Within r²SCAN with HSE06 band edges, Ta on Pd's site in Ta2Pd3Se8 (space group Pbam) (site 4g at 0.14 0.28 0, in the growth that favours it most) (remark: further charges may be stable) is found to have a formation energy ΔEf with the Fermi level at the center of the bandgap of 0.64 eV.